CoWP (space group P-62m) by r²SCAN => calculated band gap 0.0 eV